Computed values

crystal, case, functional, remark, result
amorphous Ga-Zn oxide (Ga:Zn = 1:2), "Zn atom (bonded to 4 O at 1.94 to 2.12 Å), defect-free, quenched sample 3", r2SCAN with semicore states, such values missed their lab check; a learned potential made the glass, ⁶⁷Zn quadrupole coupling constant (C_Q) 13.7 MHz
amorphous Ga-Zn mixed oxide with a molar Ga-to-Zn ratio of 2:1, "Zn atom (bonded to 4 O; 3.82 Å from the defect) at an O vacancy with one H 2.3 Å away (charge -1; as H on metal; the missing O was bonded to 2 Ga and 1 Zn; the metals nearest to the vacant site are Zn at 1.2 Å, Ga at 1.7 Å, Ga at 2.5 Å, Ga at 3.0 Å and Ga at 3.1 Å)", LAK on r2SCAN geometries, such values missed their lab check; a learned potential made the glass; metals trap two of the electrons, ⁶⁷Zn quadrupole coupling constant (C_Q) 17.5 MHz
amorphous In-Zn oxide (In:Zn = 1:2), "Zn atom (bonded to 4 O; 2.71 Å from the defect) at an O vacancy holding one H (charge -1; as H on metal; the missing O was bonded to 2 In and 2 Zn; nearest metals Zn at 1.9 Å, In at 2.1 Å, In at 2.3 Å, Zn at 2.7 Å and Zn at 3.2 Å)", HSE06 on r2SCAN geometries, "such values missed their lab check; a learned potential made the glass; it may ionize in a larger cell; metals trap two of the electrons, and in HSE06 such forms are almost never as stable as charge +1", ⁶⁷Zn quadrupole coupling constant (C_Q) 25.5 MHz
amorphous Ga-Zn mixed oxide with a molar Ga-to-Zn ratio of 1:1, "Zn atom (bonded to 4 O; 3.80 Å from the defect) at an O vacancy holding two H (charge +2; as one H on metal and a hydroxyl; the missing O was bonded to 2 Ga and 1 Zn; nearest metals Zn at 1.7 Å, Ga at 1.8 Å, Ga at 3.0 Å, Ga at 3.1 Å and Ga at 3.6 Å)", r2SCAN, such values missed their lab check; a learned potential made the glass; includes a lasting rearrangement of the glass, ⁶⁷Zn quadrupole coupling constant (C_Q) 15.1 MHz; quadrupolar asymmetry parameter η_Q 0.15